1. monoclinic HfO₂ (P2₁/c), F_O–La_Hf pair: r2SCAN ΔE relative to the closest pair (lowest found, q = 0, d = 4.87 Å) 0.41 eV, ΔE relative to the closest pair (lowest found, q = 0, d = 4.98 Å) 0.38 eV
2. rhombohedral LaAlO3 (R-3c), N on O's site next to N on O's site: r2SCAN ΔE relative to the closest pair (lowest found, q = -2, d = 5.37 Å) -0.07 eV